Computed values

- PtGeO4 (C2/m, No. 12): r2SCAN+rVV10 electron mass within layers 0.53 m_e, electron density of states mass 0.87 m_e, effective density of conduction states at 300 K 2e+19 per cm³, distance to the next conduction band 1.15 eV, hole mass 2.1 m_e, hole mass within layers 1.9 m_e
- Mn2V3O8 (C2/m): r2SCAN+U volume 11.0 Å³/atom